First-principles data

compound	case	functional	remark	Mo-N distance in the transition state (breaking bond) [Å]	magnitude of the transition state's imaginary frequency (rigid slab) [cm-1]	net Bader charge on the adsorbate in the transition state [e]	zero-point correction to the forward barrier [eV]
the reaction Mo((CH3)3CN)2Cl2* → Mo((CH3)3CN)Cl2* + (CH3)3CN* on Mo(110) precovered with 5.7 CH3 per nm²	1.75 nm² cell	rev-vdW-DF2	the barrier may be too high, as the path starts above the reactants' lowest state	2.78	76	-2.17	-0.01